Simulation summary

compound	symmetry	system	theory	result	measured
V1.5Ta0.5GaC	P6_3/mmc	random-alloy phase	r2SCAN	volume per atom 12.4 Å^3/atom	-
CaCrLaO6W(10-1) surface	Pc	top layer half a layer of O, then 2 O, O, CaLaCrW, O and 2 O, from the bulk band edges	HSE06	E_vac − E_CBM 2.88 eV	-
brookite (titanium dioxide)	-	(010) slab, top layer O, then Ti, from the bulk band edges	HSE06	E_vac − E_CBM 4.88 eV	TiO2 (phase not stated): electron affinity 4.1 eV (from conduction band minimum versus vacuum)
hexagonal La2O3	P-3m1	Al on La's site next to Sr on La's site	PBE0	pair binding energy (positive means attraction) for (Al_La-Sr_La)^× formed from Al_La^• + Sr_La′ 0.27 eV; pair binding energy (positive means attraction) for (Al_La-Sr_La)′ formed from Al_La^× + Sr_La′ 0.14 eV	-